Simulation summary

Calculations on the ALD surface step CH3OH* + F* → CH3O* + HF* on Ir(211) with 12.8 nm⁻² of preadsorbed F (cell cross-section 1.09 nm^2) with RPBE//rev-vdW-DF2 (remark: not checked against measurements; the layer rearranges into a higher form than its reference, and a lower one may exist; an adsorbed state may be short-lived) yield a reaction energy (each species adsorbed separately) of 1.58 eV.
Calculations on the etch step (*C)3CH + OH(g) → (*C)3C• + H2O(g) (OH• taking H) on diamond(111):H, one H on each outermost C (0.88 nm^2 surface supercell) with RPBE//r²SCAN+rVV10 (remark: not checked against measurements) yield a reaction energy (from the separated reactants to the separated products) of -1.00 eV, a reaction energy (from the separated reactants to the adsorbed products, before desorption) of -1.06 eV and a desorption energy of the gaseous product of 0.06 eV.
With optB88-vdW//rev-vdW-DF2, we obtain for the reaction AlH(CH3)2* → AlH(CH3)* + CH3* on the Al/Ni termination of NiAl(110) precovered by Cl at 7.5 per nm² (cell cross-section 0.94 nm^2) (remark: this method puts whole depositions too far uphill; the layer rearranges into a higher form than its reference, and a lower one may exist) a reaction energy (each species adsorbed separately) of -0.38 eV.
With rev-vdW-DF2//r²SCAN+rVV10, we obtain for the reaction CH3* + H* → CH4(g) (recombinative desorption) at an adatom and the nearest rest atom (Ge-CH3 and Sn-H) on otherwise clean Ge(111)-2×2 with adatoms (1.66 nm² cell) (remark: not checked against measurements) a reaction energy (to the separated products) of -0.48 eV, a reaction energy (to the adsorbed products, before desorption) of -0.57 eV and a desorption energy of the gaseous product of 0.09 eV.
With RPBE//r²SCAN+rVV10, we obtain for the reaction SH* → S* + H* (decomposition of an adsorbed fragment; the group's H moves to a surface Ge atom that is bonded to its site, and its S atom bonds to a surface Ge atom that is two bonds from its site) at neighbouring atoms of two dimers in one row (Ge-SH and Ge-H) on otherwise adsorbate-free Ge(001)-(2×1) (periodic surface cell, 2.56 nm²) (remark: not checked against measurements) a reaction energy (to the product, at the best site found) of 0.11 eV.
Calculations on the reaction ZrCl4* + Al* → ZrCl3* + AlCl* on Al-terminated D023-ZrAl3(110) with r²SCAN+rVV10//rev-vdW-DF2 (remark: this method puts whole depositions too far uphill) yield a reaction energy (each species adsorbed separately) of 0.84 eV.
With rev-vdW-DF2 on r²SCAN+rVV10 geometries, we obtain for the reaction Sn-O + NH3 → Sn-NH2 + H-O of one molecule with one Sn-O bond in amorphous SnO2 (at one 2.12 Å bond picked as typical, with the attacked Sn bonded to 6 O, and the leaving O to 4 Sn at angles of 95°, 100° and 117° to the bond) (remark: the same calculation in r2SCAN+rVV10 missed its lab check on reaction energies; a learned potential made the glass; other bonds change too; the search is unsure in glasses with a metal) a reaction energy (from the free gas and the empty glass, negative if favourable) of 2.45 eV.
Calculations on the surface reaction Al(acac)(ads) → Al(ads) + acac(ads) on Pt(111) (acac: acetylacetonate) with rev-vdW-DF2 (remark: this method puts whole depositions too far uphill) yield a reaction energy (each species adsorbed separately) of 2.10 eV.
With rev-vdW-DF2, we obtain for the reaction Ru(CH3CH(CH2)CH3)Cl3* → RuCl3* + CH3CH(CH2)CH3* on Al/Ru-terminated RuAl(110) (remark: this method puts whole depositions too far uphill) a reaction energy (each species adsorbed separately) of 0.36 eV.
With r²SCAN+rVV10, we obtain for the reaction F* + H* → HF(g) (recombinative desorption) at two top atoms that face each other across a trough (Si-F and Ge-H) on H-terminated Si(110) except at the reaction site (periodic surface cell, 1.25 nm²) (remark: not checked against measurements) a reaction energy (to the separated products) of 3.04 eV, a reaction energy (to the adsorbed products, before desorption) of 2.81 eV and a desorption energy of the gaseous product of 0.22 eV.
Calculations on the reaction MoCp2* → Mo(Cp)* + (Cp)* on Si-terminated hexagonal MoSi2(10-11) with optB88-vdW//rev-vdW-DF2 (remark: this method puts whole depositions too far uphill; the surface itself rearranges) yield a reaction energy (each species adsorbed separately) of -0.01 eV.
With RPBE//rev-vdW-DF2, we obtain for the reaction Ti(N(CH3)2)3(Cp)* + H* → Ti(N(CH3)2)2(Cp)* + HN(CH3)2* on N/Ti-terminated TiN(100) (remark: this method puts whole depositions too far uphill) a reaction energy (each species adsorbed separately) of -2.00 eV.